{"compound": "Tl₄ScCl₇", "space_group": "C2/m, #12", "method": "r2SCAN+rVV10", "number of electrons in occupied 6s states per Tl atom": 1.9, "DOS-weighted average of E − E_VBM over occupied Tl 6s states [eV]": -3.16, "number of electrons in occupied 6p states per Tl atom": 0.8, "number of electrons in occupied 3d states per Sc atom": 1.5, "number of electrons in occupied 3p states per Cl atom": 5.4, "DOS-weighted average of E − E_VBM over occupied Cl 3p states [eV]": -2.17}
{"compound": "Sr₂Ir₂In", "space_group": "C2/c, #15", "method": "DFT-r2SCAN", "unscreened Drude plasma energy [eV]": 2.62, "smallest principal Drude plasma energy ħω_p [eV]": 1.97, "lowest plasmon frequency [eV]": 11.38, "solar-weighted absorptance of an optically thick sample [%]": 52, "VLT (10 nm film) [%]": 28, "hyperbolic window width [eV]": 0.00}
{"compound": "Mg₃Pd₇P₂", "space_group": "Cmmm, #65", "method": "DFT-r2SCAN", "reflectance at a wavelength of 450 nm [%]": 56, "reflectance at a wavelength of 550 nm [%]": 62, "reflectance at a wavelength of 633 nm [%]": 64, "reflectance at a wavelength of 650 nm [%]": 64}
{"compound": "Co₂Ni₉Ir", "space_group": "P4/mmm, #123", "method": "DFT-r2SCAN", "zz component of the Co electric-field-gradient tensor in its principal axis system [×10²¹ V/m²]": 5.22, "Co quadrupolar asymmetry parameter η_Q": 0.00, "magnitude of e²qQ/h at the Co site [MHz]": 53.1, "highest pure quadrupole resonance frequency of cobalt [MHz]": 11.4}
{"compound": "Ni₁₄PtAu", "space_group": "Amm2, #38", "method": "DFT-r2SCAN", "average Ni Bader charge [e]": 0.07, "average Pt Bader charge [e]": -0.58, "average Au Bader charge [e]": -0.46}
{"compound": "NiPd₂F₈", "space_group": "C2/m, #12", "method": "DFT-HSE06", "maximum magnitude of the atomic-sphere moment μ(Ni) [μB]": 1.74, "maximum magnitude of the atomic-sphere moment μ(Pd) [μB]": 0.60}
{"compound": "CsTbTe₂", "space_group": "P6₃/mmc, #194", "method": "r2SCAN+rVV10 shifted to the HSE06 gap", "remark": "4f levels left out", "theoretical offset of the absorption onset above the band gap [eV]": 0.85, "E_onset (direct absorption, α = 10/μm) [eV]": 2.89, "optical absorption coefficient for vertical transitions at a wavelength of 589 nm [per μm]": 0.00, "ideal solar cell efficiency η (thickness L = 0.5 μm, direct absorption) [%]": 4.9}
{"compound": "EuGd(PO₄)₂", "space_group": "I4̄m2, #119", "method": "DFT-r2SCAN", "energy above the convex hull [meV/atom]": 3, "atomisation energy per atom [eV/atom]": 6.08, "mass density [g cm⁻³]": 5.51}
{"compound": "BaAg₅", "space_group": "F4̄3m, #216", "method": "DFT-r2SCAN", "average Ba Bader charge [e]": 1.22, "average Ag Bader charge [e]": -0.24}
{"compound": "Hf₃NbGa₂", "space_group": "Cmmm, #65", "method": "DFT-r2SCAN", "ħω_p [eV]": 3.41, "rms electron group velocity at E_F [×10⁵ m/s]": 3.53, "bulk resistivity × electron mean free path [×10⁻¹⁶ Ω m²]": 16.1, "plasma frequency along the direction where it is lowest [eV]": 2.91, "largest principal value of ω_p [eV]": 3.90, "electrical resistivity times electron mean free path (ρ·λ) for transport along the best axis [×10⁻¹⁶ Ω m²]": 12.8}
{"compound": "YSc₂SnC", "space_group": "P4/mmm, #123", "method": "DFT-r2SCAN", "density of states at the Fermi energy [per eV per atom]": 0.50}
{"compound": "CsCl-type CaTl", "space_group": "Pm-3m", "method": "DFT-r2SCAN", "volume-normalized absorption cross section of a small nanosphere in water (400–700 nm) [μm²/μm³]": 32, "volume-normalized absorption cross section of a small nanosphere in water (700–1350 nm) [μm²/μm³]": 3.3}
{"compound": "Sr₂HgNpS₅", "space_group": "Cmc2₁, #36", "method": "r2SCAN+rVV10", "formation energy from the elements [eV/atom]": -1.8}
{"compound": "Sc2Pt3Zn2", "space_group": "C2/m", "method": "DFT-r2SCAN", "ε_2 at 0.5 eV excluding the intraband (Drude) term": 48, "ε_2 at 0.75 eV excluding the intraband (Drude) term": 33, "ε_2 at 1 eV excluding the intraband (Drude) term": 28, "ε_2 at 1.25 eV excluding the intraband (Drude) term": 28, "ε_2 at 1.5 eV excluding the intraband (Drude) term": 24, "ε_2 at 2 eV excluding the intraband (Drude) term": 19}
{"compound": "Ir3Zn", "space_group": "C2/m", "method": "DFT-r2SCAN", "Ir 5d partial density of states at the Fermi level per eV per Ir atom": 0.82, "Zn 3d partial density of states at the Fermi level per eV per Zn atom": 0.025}
{"compound": "CsLuSe₂", "space_group": "R3̄m, #166", "method": "r2SCAN+SOC", "split-off energy Δ_so [eV]": 0.43, "SOC-induced valence-band spin splitting [meV]": 0.00, "spin-splitting coefficient α_VB [eV Å]": 0.00, "conduction-band spin splitting Δ_c [meV]": 0.00, "spin-splitting coefficient α for conduction electrons [eV Å]": 0.00}
{"compound": "C₄H₇N₃O", "space_group": "P2₁/c, #14", "method": "r2SCAN+rVV10", "hole effective mass along [101] [mₑ]": 4.5, "m_h* along b [mₑ]": 11, "hole effective mass m_h* at 13° to the [101̄] axis [mₑ]": 23}
{"compound": "LaCuSe₂", "space_group": "P2₁/c, #14", "method": "r2SCAN+rVV10", "stiffness coefficient c44 [GPa]": 22.7, "stiffness coefficient c55 [GPa]": 37.8, "stiffness coefficient c66 [GPa]": 22.5, "stiffness coefficient c15 [GPa]": -6.1, "stiffness coefficient c25 [GPa]": 8.6, "stiffness coefficient c35 [GPa]": -5.7}
{"compound": "superfluorous phase B (Mg₁₀Si₃O₁₄F₄)", "method": "DFT-r2SCAN", "energy above the convex hull [meV/atom]": 36, "atomisation energy per atom [eV/atom]": 5.59, "mass density [g cm⁻³]": 3.44}
{"compound": "Sc₂TeSe₂", "space_group": "Immm, #71", "method": "r2SCAN+rVV10", "electron effective mass m_n* (density of states) [mₑ]": 1.0, "effective density of states in the conduction band at 300 K [cm⁻³]": 2.6e+19, "energy difference between the first and second conduction bands [eV]": 0.19, "hole mass [mₑ]": 0.28, "valence-band density-of-states effective mass [mₑ]": 0.31, "N_V (300 K) [cm⁻³]": 4.4e+18}
{"compound": "YBiO₄", "space_group": "C2/c, #15", "method": "DFT-r2SCAN", "number of electrons in occupied 2p states per O atom": 4.9, "DOS-weighted average of E − E_VBM over occupied O 2p states [eV]": -1.91}
{"compound": "NiInPuO₆", "space_group": "P3̄1c, #163", "method": "r2SCAN+U", "number of electrons in occupied 3d states per Ni atom": 8.2, "DOS-weighted average of E − E_VBM over occupied Ni 3d states [eV]": -2.51, "number of electrons in occupied 5s states per In atom": 0.5, "DOS-weighted average of E − E_VBM over occupied In 5s states [eV]": -5.49, "number of electrons in occupied 5p states per In atom": 0.6, "DOS-weighted average of E − E_VBM over occupied In 5p states [eV]": -3.74}
{"compound": "Mn₂HfGe₄O₁₂", "space_group": "P4/nbm, #125", "method": "r2SCAN+U shifted to the HSE06 gap", "refractive index in the long-wavelength limit": 1.85, "optical permittivity ε_opt": 3.42, "optical constant n at 589 nm": 1.88, "long-wavelength refractive-index anisotropy": 0.007, "589 nm birefringence": 0.007, "V-number": 42}
{"compound": "gallium sesquisulfide (Ga₂S₃)", "space_group": "Imm2, #44", "method": "DFT-HSE06", "theoretical E_g^dir [eV]": 2.72, "theoretical E_gap with SO coupling [eV]": 2.59, "lab value": "Ga2S3 (Cc): band gap 3.2 eV, band gap 3.4 eV"}